Simulation summary

With vdW-DF2, we obtain for InMe3 adsorbed on bare tetragonal W2N(001), of the β-Mo2N type (coverage 0.68 per nm², reacted: split into InCH3 (on W) and 2 × CH3 (on W), 2 In-C bonds opened) (remark: the surface is metastable, as it has a lower form) a min. d(C–W), adsorbate C to surface W of 2.21 angstrom.